Simulation summary

## WSnS3Te [Imm2], (110)-oriented surface, 10.5 Å thin film
WC results
work function φ: 5.15 eV

## Y2Sc2Ge2N [I4/mmm], (100)-oriented surface, 10.6 Å thin film
DFT-LDA results
work function φ: 3.48 eV

## Y5CS5 [C2/m], (100) surface, 11.5 Å film
r2SCAN meta-GGA results
work function φ: 3.24 eV

## W2IrRh [P4/mmm], (110)-oriented surface, 5.8 Å thin film
r2SCAN meta-GGA results
work function φ: 4.66 eV

## Au4Si [C222_1], (001)-oriented surface, 3.9 Å thin film
DFT-LDA results
remark: doubtful
work function φ: 5.02 eV

## CaIrP, (100) film, about 8 Å thick (on the ordered crystal's own axes)
DFT-LDA results
work function φ: 3.56 eV

## Sc3Cu [Pnma], (100) surface, 9.2 Å film
r2SCAN+D3(BJ)-ATM results
work function φ: 2.57 eV

## Hf3SiN [Cmcm], (110)-oriented surface, 6.4 Å thin film
DFT (PBEsol) results
work function φ: 3.55 eV